- PbBi₂HfO₆ (R3, #146): r2SCANh computed E_gap 3.18 eV
- magnesite (magnesium carbonate) (R3̄c, #167): DFT (PBEsol) computed E_gap 4.96 eV
- Mn₆Te₅S (R3, #146), +1.6% strain along [112̄0], no Poisson relaxation: r2SCAN+rVV10 computed E_gap 0.95 eV
- CdZn₄S₂Se₃ (Imm2, #44): r2SCAN0 computed E_gap 3.28 eV